Computed values

Task: estimate the DFT-r2SCAN result for CuZn3C2 [P3m1].
Answer: root-mean-square Fermi velocity 10.26 10⁵ m/s, plasma frequency along a 7.51 eV, plasma frequency along b 7.51 eV and plasma frequency along c 0.72 eV